trigonal W2Mo2Se7Te (P3m1, trigonal) (-1.5% equibiaxial strain in (0001)) was studied in PBE+D3(BJ), where its a-axis lattice constant equals 3.255 Å, its c equals 25.93 Å, its crystal density equals 8.651 g/cc, its average nearest-neighbor distance equals 2.540 Å, its shortest Mo–X distance (X in the first shell) equals 2.514 Å and its largest Mo–ligand distance in the first coordination shell equals 2.695 Å.
rhombohedral Ge2ZrSnO6 (R3m, rhombohedral) (at 9 GPa) was studied in PBEsol, where its a-axis lattice constant equals 5.696 Å, its c equals 13.84 Å, its crystal density equals 5.778 g/cc, its average nearest-neighbor distance equals 1.982 Å, its shortest Sn–X distance (X in the first shell) equals 1.982 Å and its largest Sn–ligand distance in the first coordination shell equals 2.102 Å.
Within r2SCAN, trigonal ordered Sc0.5Al0.5N (P3m1, trigonal) is found to have an a-axis lattice constant of 3.322 Å, a c of 5.167 Å, a crystal density of 3.361 g/cc, an average nearest-neighbor distance of 1.939 Å, a shortest Al–X distance (X in the first shell) of 1.876 Å and a largest Al–ligand distance in the first coordination shell of 1.981 Å.
trigonal ordered In0.75Ga0.25As (P3m1, trigonal) was studied in PBEsol, where its a-axis lattice constant equals 4.219 Å, its c equals 13.91 Å, its crystal density equals 5.526 g/cc and its average nearest-neighbor distance equals 2.565 Å.